Formula & Symmetry & Functional & Result \\
\hline
IrCu4Zn4 & I4/mmm & r2SCAN meta-GGA & nearest neighbours (Cu–Cu) 2.50 Å; nearest neighbours (Cu–Zn) 2.59 Å; nearest neighbours (Ir–Zn) 2.63 Å \\
CrCl3·6H2O & R-3c & r²SCAN+U+rVV10 & nearest neighbours (O–H) 0.99 Å; nearest neighbours (Cr–O) 1.97 Å; nearest neighbours (H–Cl) 2.02 Å \\
Li₂FeI₄ & P4̄2m & r²SCAN+U+rVV10 & nearest neighbours (Fe–I) 2.67 Å; nearest neighbours (Li–I) 2.74 Å \\
Rb₃SrCe₂S₆ & C2/m & r²SCAN+rVV10 & nearest neighbours (Ce–S) 2.80 Å; nearest neighbours (Sr–S) 2.98 Å; nearest neighbours (Rb–S) 3.25 Å \\
Sr2CuGa3Sn4 & P-4m2 & r2SCAN meta-GGA & nearest neighbours (Ga–Sn) 2.66 Å; nearest neighbours (Cu–Sn) 2.75 Å; nearest neighbours (Sr–Cu) 3.46 Å \\
C₁₃H₁₃NO₆ & P1̄ & r²SCAN+rVV10 & nearest neighbours (C–H) 1.08 Å; nearest neighbours (C–O) 1.21 Å; nearest neighbours (O–N) 1.23 Å; nearest neighbours (C–C) 1.35 Å \\
KOsOCl₄ & C2/m & r²SCAN+rVV10 & nearest neighbours (Os–O) 1.87 Å; nearest neighbours (Os–Cl) 2.33 Å; nearest neighbours (K–Cl) 3.11 Å \\
Nb₄NiGa & P4/mcc & r2SCAN meta-GGA & nearest neighbours (Ga–Ga) 2.50 Å; nearest neighbours (Ni–Ni) 2.50 Å; nearest neighbours (Nb–Ni) 2.61 Å \\
K₂CuAs & Cmcm & r²SCAN+rVV10 & nearest neighbours (Cu–As) 2.32 Å; nearest neighbours (K–K) 3.36 Å \\
Mg(SCN)₂·4H₂O & P2₁/c & r²SCAN+rVV10 & nearest neighbours (H–O) 0.97 Å; nearest neighbours (N–C) 1.17 Å; nearest neighbours (C–S) 1.63 Å; nearest neighbours (Mg–O) 2.05 Å \\
CsSc(SO4)2 & P-3m1 & r2SCAN meta-GGA & nearest neighbours (S–O) 1.45 Å; nearest neighbours (Sc–O) 2.07 Å; nearest neighbours (Cs–O) 3.23 Å \\
Sr₄GaNbO₈ & P2₁/c & r2SCAN meta-GGA & nearest neighbours (Ga–O) 1.82 Å; nearest neighbours (Nb–O) 1.90 Å; nearest neighbours (Sr–O) 2.39 Å \\
Cs₂Be₂O₃ & P2₁/c & r2SCAN meta-GGA & nearest neighbours (Be–O) 1.49 Å; nearest neighbours (Cs–O) 3.00 Å \\
YFeCo₃B & P6/mmm & r2SCAN meta-GGA & nearest neighbours (Co–B) 2.06 Å; nearest neighbours (Fe–Co) 2.44 Å; nearest neighbours (Y–Co) 2.92 Å; nearest neighbours (Y–Fe) 2.92 Å \\
ordered Cs₀.₈Rb₀.₂H & R3̄m & r²SCAN+rVV10 & nearest neighbours (Rb–H) 3.02 Å; nearest neighbours (Cs–H) 3.13 Å \\
Sc5Sn2 & C2/c & r2SCAN meta-GGA & nearest neighbours (Sc–Sn) 3.00 Å \\